Simulation summary

| Formula | Space group | Functional | Remark | Enthalpy of mixing ΔH_mix from the Cm end members Hf2SnSe5Te and Zr2SnSe5Te [meV per atom] |
|---|---|---|---|---|
| monoclinic HfZrSnSe5Te | Cm, no. 8 | GGA-PBEsol | doubtful: it includes the strain energy of another functional's geometry | -0.913 |